First-principles data

With scalar-relativistic Hartree-Fock, we obtain for a two-atom system of uncharged Rb and Os in free space (lowest-energy electronic solution found, vs. two non-interacting atoms) (remark: not checked against measurements) a pair potential V(r) at r = 0.8 Å of 601.3 eV, a pair potential V(r) at r = 0.9 Å of 372.9 eV and a pair potential V(r) at r = 1 Å of 235.3 eV.
With r2SCAN+rVV10, we obtain for atomic helium (one atom) on a free-standing pristine two-layer sheet of hexagonal SiO2 (in its well within the opening) a separation from the middle plane of the host sheet of 0.01 Å, a partial charge on He (Bader) of -0.01 e, a distance d(He–O) from the guest He to the sheet's closest O of 3.04 Å, a distance d(He–Si) from the guest He to the sheet's closest Si of 3.43 Å, a pore dilation (average lateral displacement of the closest sheet atoms away from the guest species) of 0.00 Å and a largest shift in position of a sheet atom of 0.04 Å.
Calculations on Li single atom + V_S(top) in free-standing 1T-HfS2 monolayer (landing site when arriving from above, periodic 47-atom sheet) with r2SCAN+rVV10 (remark: the spin state depends on the k-mesh) yield a HOMO level, with the atom-side vacuum level as zero of -4.75 eV and a LUMO energy relative to the vacuum level on the atom's side of -4.66 eV.
With r2SCAN meta-GGA, we obtain for an O atom (bonded to 1 In, 1 Ga and 2 Zn; 2.55 Å from the defect) at an O vacancy (charge 0; the missing O was bonded to 1 In, 1 Ga and 2 Zn; nearest metals Zn at 1.6 Å, Zn at 1.7 Å, In at 2.1 Å, Ga at 2.9 Å and Ga at 3.7 Å) in amorphous In-Ga-Zn oxide (In:Ga:Zn = 1:1:2) (remark: not checked against measurements; a learned potential made the glass; includes a lasting rearrangement of the glass; with the core hole its sign may differ) an initial-state O 1s core-level shift (CLS) from the mean O binding energy in the defect-free film of -0.01 eV and a defect-induced initial-state shift in the O 1s binding energy of the same atom of 0.24 eV.
With binary-encounter-Bethe (BEB) theory on Hartree-Fock orbitals with an ωB97M-V threshold, we obtain for gaseous MoOCl(NEtMe) (name: chloro(ethylmethylamido)oxomolybdenum) (remark: not checked against measurements; its ionization threshold is unsure; Hartree-Fock's electronic state may differ from DFT's; a ground state's spin is unsure) a Maxwellian EII rate coefficient at kT_e = 2 eV of 4e-16 m³/s, a Maxwellian EII rate coefficient at kT_e = 3 eV of 3.1e-15 m³/s, a Maxwellian EII rate coefficient at kT_e = 5 eV of 2.1e-14 m³/s and a Maxwellian EII rate coefficient at kT_e = 10 eV of 1.2e-13 m³/s.
Calculations on interstitial O at the 1/2⟨111⟩ edge dislocation in W (space group Im-3m) (Burgers vector 1/2⟨111⟩, line along ⟨112⟩, glide plane (110), one defect per 7.7 Å of line) with DFT (PBEsol) yield a shortest interatomic distance to O in the bulk crystal of 1.94 Å and a Lowdin charge of O, bulk of -0.47 e.
Calculations on the O vacancy in rutile SnO2 (neutral charge state, defect density 1×10²⁰ cm⁻³) with HSE06 (partly with r2SCAN force constants) + T-matrix and Boltzmann transport (remark: the same calculation in r2SCAN missed its lab check; a lower structure may have been missed; this charge state may not be the stable one) yield a mean defect-induced phonon scattering rate at 1.5 THz of 19 ns⁻¹, a mean defect-induced phonon scattering rate at 2 THz of 180 ns⁻¹, a mean defect-induced phonon scattering rate at 3 THz of 65 ns⁻¹, a mean defect-induced phonon scattering rate at 4 THz of 65 ns⁻¹, a mean defect-induced phonon scattering rate at 6 THz of 46 ns⁻¹ and a mean defect-induced phonon scattering rate at 8 THz of 71 ns⁻¹.
With DFT-LDA, we obtain for tetragonal (P42/nmc) Hf0.5Zr0.5O2 (clamped to the polar phase's (101) plane at 0% biaxial strain, in its own lowest orientation, one quasi-random Hf16Zr16O64 cell) (remark: not checked against measurements) a shortest cell edge in the pseudocubic setting of 4.997 Å, a middle pseudocubic lattice parameter of 5.027 Å and a longest pseudocubic lattice parameter of 5.119 Å.
Calculations on the gas-phase reaction Ti(NEtMe)4 + H2 → TiH(NEtMe)3 + HNEtMe with transition-state theory on PBE0-D3(BJ) (remark: not checked against measurements) yield a log10(k′/s⁻¹), with k′ the pseudo-first-order rate constant at 100 Pa co-reactant and 200 °C of -9.1, a log10(k′/s⁻¹), with k′ the pseudo-first-order rate constant at 100 Pa co-reactant and 300 °C of -7.0 and a log10(k′/s⁻¹), with k′ the pseudo-first-order rate constant at 100 Pa co-reactant and 400 °C of -5.5.
With r2SCAN+rVV10, we obtain for an m-Hf0.5Zr0.5O2 (-111) slab in vacuum (P21/c, 5 cation layers) (Hf planes alternating with Zr planes, HF coverage: 4 per 44 Å² cell on each face) (remark: not checked against measurements; sensitive to the arrangement of H) an effective CN in cation plane 1, counted from the surface of higher vacuum energy of 7.1, an effective CN in cation plane 2, counted from the surface of higher vacuum energy of 6.7, an effective CN in cation plane 3, counted from the surface of higher vacuum energy of 6.7, an effective CN in cation plane 4, counted from the surface of higher vacuum energy of 6.7 and an effective CN in cation plane 5, counted from the surface of higher vacuum energy of 7.1.
Calculations on an O atom (bonded to 1 In, 1 Ga and 1 Zn; 2.97 Å from the defect) at an O vacancy holding one H (charge +1; as H on metal; the missing O was bonded to 1 In and 2 Zn; nearest metals In at 1.9 Å, Zn at 2.2 Å, Zn at 2.3 Å, Zn at 3.3 Å and In at 4.1 Å) in reduced-density amorphous InGaZnO4 (ρ = 5.24 g cm⁻³) with LAK on r2SCAN geometries (remark: such values missed their lab check; a learned potential made the glass; includes a lasting rearrangement of the glass) yield a ¹⁷O NMR quadrupolar coupling parameter C_Q of -4.75 MHz.
With r2SCAN on r2SCAN+rVV10 geometries, we obtain for a surface Hf atom (bonded to 6 O, and to Cl of the adsorbate; 1.9 Å below the adsorbate-free surface's top heavy atom) beside intact adsorbed HCl on hydroxylated monoclinic HfO2(-111), with 2.3 terminal OH and 2.3 bridging OH per nm² (coverage 0.76 per nm²) (remark: at best metastable, as a reacted form is lower) a Hf Bader charge (ground state) of 2.63 e and a Q_Bader of Hf (final state, incl. core-hole charge) of 2.76 e.